Computed values

At the r²SCAN level, Lu2Hf2Ti2Ga3N3 (310) (Cmc2_1) shows a work function of 3.79 eV.
At the r²SCAN level, BeHf on amorphous Al2O3 (remark: a learned potential made the glass; this method failed a lab check: effective work function on HfO₂) shows an effective work function of 3.58 eV.
At the r2SCAN+rVV10 level, the TaSi2(10-10)/CaS(100) interface, fit 2 shows a shortest distance across of 2.47 Å and an interface dipole of 1.02 eV.
According to r2SCAN+rVV10, the HfB2(0001)/ZrB2(0001) interface, fit 4 has a work of separation of 9.02 J/m², a shortest distance across of 2.51 Å and a contact potential of -1.37 eV.